| crystal | case | method | remark | result |
|---|---|---|---|---|
| the gas-phase reaction HfCp2Cl2 + HF → HfCp2FCl + HCl | - | ωB97M(2)//PBE0-D3(BJ) | not checked against measurements; the barrier from the reactants' complex may be much higher | enthalpy of activation at 298 K (one step, relative to separated reactants) 23.8 kJ mol⁻¹ |
| gas-phase silylation Ru(EtCp)(dmpd) + SiH4 → Ru(SiH3)(dmpd) + EtCpH | EtCpH: 1-ethylcyclopentadiene, dmpd: 2,4-dimethylpentadienyl | ωB97M-V//ωB97X-D3(BJ) | not checked against measurements; the saddle lies below the separated products; part of the path wasn't followed, so the barrier may be higher | singlet TS enthalpy relative to isolated reactants (T = 298 K) 136.4 kJ mol⁻¹ |
| gas-phase reaction PdCp(allyl) + NH3 → Pd(allyl)(NH2) + CpH | - | r2SCAN-D4//PBE0-D3(BJ) | not checked against measurements; the saddle lies below the separated products; the barrier from the reactants' complex may be much higher | enthalpy of activation at 298 K (one step, relative to separated reactants) 64.1 kJ mol⁻¹ |
| the gas-phase oxidative addition PtCl2(CO) + HCl → PtHCl3(CO) | - | ωB97M-V//ωB97X-D3(BJ) | this method missed its lab check on activation energies | singlet TS enthalpy relative to isolated reactants (T = 298 K) 15.1 kJ mol⁻¹ |
| gas-phase reaction PEt3 → PHEt2 + C2H4 | - | CCSD(T)//PBE0-D3(BJ) | not checked against measurements | H_TS − H_reactants at 298 K, single step 302.6 kJ mol⁻¹ |
| gas-phase reaction Ir(iPr-amd)(cod) + NH3 → Ir(NH2)(cod) + HiPr-amd | cod: 1,5-cyclooctadiene, iPr-amd: N,N'-diisopropylacetamidinato | r2SCAN-D4//PBE0-D3(BJ) | not checked against measurements; the saddle lies below the separated products; the barrier from the reactants' complex may be much higher | enthalpy of activation at 298 K (one step, relative to separated reactants) -3.5 kJ mol⁻¹ |
| the gas-phase reaction SnMe3(NHEt) → SnMe3(NH2) + C2H4 | - | r2SCAN-D4//PBE0-D3(BJ) | not checked against measurements | H_TS − H_reactants at 298 K, single step 242.3 kJ mol⁻¹ |
| gas-phase oxygen transfer Ir(EtCp) + N2O → IrO(EtCp) + N2 | - | r2SCAN-D4//ωB97X-D3(BJ) | the same calculation in ωB97M-V missed its lab check on activation energies; strong spin-orbit coupling is left out | activation enthalpy at 298 K relative to the separated reactants on the triplet surface -141.5 kJ mol⁻¹ |
| the gas-phase reaction Zr(NMe2)3(NEt2) → Zr(NHEt)(NMe2)3 + C2H4 | - | ωB97M-V//PBE0-D3(BJ) | not checked against measurements | H_TS − H_reactants at 298 K, single step 270.3 kJ mol⁻¹; Gibbs free energy of activation at 298 K and 1 bar (one step) 272 kJ mol⁻¹; Gibbs free energy of activation at 500 K and 1 bar (one step) 272 kJ mol⁻¹; Gibbs free energy of activation at 700 K and 1 bar (one step) 272 kJ mol⁻¹ |
| gas-phase reaction AlH2(OMe) → AlH + MeOH | - | r2SCAN-D4//PBE0-D3(BJ) | not checked against measurements | H_TS − H_reactants at 298 K, single step 279.3 kJ mol⁻¹ |
| gas-phase reaction Ir(iPr-amd)(CO)2 + NH3 → Ir(NH2)(CO)2 + HiPr-amd | iPr-amd: N,N'-diisopropylacetamidinato | ωB97M-V//PBE0-D3(BJ) | not checked against measurements; the saddle lies below the separated products; the barrier from the reactants' complex may be much higher | enthalpy of activation at 298 K (one step, relative to separated reactants) 9.9 kJ mol⁻¹; Gibbs free energy of activation at 298 K and 1 bar (one step, relative to separated reactants) 63 kJ mol⁻¹; Gibbs free energy of activation at 500 K and 1 bar (one step, relative to separated reactants) 98 kJ mol⁻¹; Gibbs free energy of activation at 700 K and 1 bar (one step, relative to separated reactants) 133 kJ mol⁻¹ |
| gas-phase reaction Al(CH3CH(CH2)CH3)2(EtCp) → AlH(CH3CH(CH2)CH3)(EtCp) + CH3C(CH2)CH3 | - | r2SCAN-D4//PBE0-D3(BJ) | the same calculation in ωB97M-V missed its lab check on main-group barriers | transition-state enthalpy relative to reactants at 298 K, one step 118.1 kJ mol⁻¹ |